At the RPBE//rev-vdW-DF2 level, the (10-10) surface plane of niobium silicide (NbSi2) (space group No. 181) (outer planes as cut: Si/Si2/Nb/Si2 at depths of 0.0/0.7/1.3/2.0 Å) (remark: not checked against measurements) shows a vacuum work function of 4.57 eV. In experiments on NbSi2 (P6222), the work function is 4.18 eV (298 K).
According to r2SCAN, lithium tantalum oxide (LiTaO3) (space group No. 161) (LiNbO3-type structure, in uniaxial strain normal to (0001), lateral lattice held) has a minimum eigenvalue of the acoustic tensor at 6% tensile strain of 52.1 GPa and a minimum eigenvalue of the acoustic tensor at 9% tensile strain of 21.8 GPa.
According to LAK on r2SCAN geometries, an O atom (bonded to 2 In and 1 Ga; 2.78 Å from the defect) at an O vacancy (charge +2; the missing O was bonded to 4 In; nearest metals In at 2.3 Å, In at 2.3 Å, In at 2.5 Å, In at 3.0 Å and In at 3.2 Å) in In-Ga-O in the amorphous phase (In:Ga at. ratio 3:1) (remark: such values missed their lab check; a learned potential made the glass; includes a lasting rearrangement of the glass) has a ¹⁷O quadrupole coupling C_Q (eQV_zz/h) of 5.05 MHz.
According to r2SCAN, CuAuSn (space group I4/mmm) (remark: not checked against measurements) has a λep of 0.467, a transport e-ph coupling strength in the a direction, λtr,a of 0.505, a transport electron-phonon coupling constant λtr along c of 0.446 and an ωln (log-averaged phonon frequency) of 7.46 meV.
According to harmonic transition-state theory on RPBE//rev-vdW-DF2, the reaction CH2CNC* → CH2C* + CN* on Co(0001) has a log10(kf/s⁻¹) at 200 °C of 11.0, a log10(kf/s⁻¹) at 300 °C of 11.5, a log10(kf/s⁻¹) at 400 °C of 11.8 and a log10(k_rev/s⁻¹) at 300 °C, per site at unit coverages of 3.6.
According to HSE06//r2SCAN+rVV10, the reaction Cl(surface) + 1/2 F2(g) → F(surface) + 1/2 Cl2(g) on F-exchanged Si(100)-(2×1):Cl (one Cl per dimer atom) with 0.8 Cl per nm² converted to F (1.18 nm² cell) (remark: r2SCAN+rVV10 missed its lab check on metals) has a mean energy change of the reaction on going from zero to this coverage of -2.14 eV.
According to PBE0-D3(BJ) on r2SCAN+rVV10 geometries, one CH4 molecule in amorphous SiO2 of ordinary density, built by bond switching (at one cell's lowest site, centred 3.2 Å from the nearest atom of the undisturbed glass, closest contact H to O 2.65 Å) (remark: not checked against measurements; the glass is a bond-switching model) has a solution energy E_sol (gas-phase reference, negative = bound) of -0.35 eV.
According to r2SCAN with HSE06 band edges + a polaron self-interaction correction, Na on Zr's site in HfZrO4 (space group Cmmm) (in the growth that favours it most, with chemical potentials relative to the elements of -2.29 eV for Na and -9.04 eV for Zr) (remark: the host itself is unstable; the chemical potentials are unsure; not checked against measurements) has a formation energy at the VBM for charge state -2 of 7.30 eV.